We ran DFT-r2SCAN on WC [P6̄m2] (structure type WC, equal biaxial tensile strain parallel to (112̄0), stress-free along the normal) (remark: past the first instability in r2SCAN) and found that its εzz at εxx = εyy = 12% is -4.2 %, its εzz at εxx = εyy = 14% is -4.7 %, its εzz at εxx = εyy = 16% is -5.2 % and its εzz at εxx = εyy = 18% is -6.1 %.